Computed values

With r²SCAN+rVV10, we obtain for SrCu3Se3 in R-3 an E_f of -0.75 eV per atom.
With r2SCAN, we obtain for Sr3AlO in Pm-3m an E_f of -1.27 eV per atom.
With HSE06, we obtain for Zn5TeSe4 in I-4m2, no. 119 an E_f of -0.81 eV per atom.
Calculations on WSn2 in Fddd, no. 70 with r2SCAN yield an E_f of 0.27 eV per atom.
With r2SCAN, we obtain for Hf2Pd9Hg in P4/mmm, no. 123 an E_f of -0.69 eV per atom.
Calculations on SrRh3As2 in Imma, no. 74 with r2SCAN yield an E_f of -0.73 eV per atom.
With r2SCAN, we obtain for Ti4ZnN2 in Cmcm, no. 63 an E_f of -1.28 eV per atom.
Calculations on 3R-niobium(IV) sulfide with r²SCAN+rVV10 yield an E_f of -1.22 eV per atom. In the lab, NbS2 (phase not stated) shows a formation enthalpy of -356 kJ/mol (298.15 K).
With HSE06, we obtain for SnO(SO4) in Pnma, no. 62 an E_f of -1.41 eV per atom.
With r²SCAN+U, we obtain for BeCr2O4 (beryllium chromite) in Pnma, no. 62 an E_f of -2.58 eV per atom.
Calculations on TbCuTe2 in P3m1, no. 156 with r²SCANh yield an E_f of -1.13 eV per atom.
Calculations on AgGaTeSe in Cc, no. 9 with r²SCAN+rVV10 yield an E_f of -0.40 eV per atom.
Calculations on Ta6C3N in R3 with r2SCAN yield an E_f of -0.76 eV per atom.
With r²SCAN+rVV10, we obtain for BaIn4Te7 in Pc an E_f of -0.70 eV per atom.
Calculations on Sr3CaHf4O12 in Pm, no. 6 with HSE06 yield an E_f of -3.45 eV per atom.
Calculations on CaTm2O4 in Fd-3m, no. 227 with HSE06 yield an E_f of -3.54 eV per atom.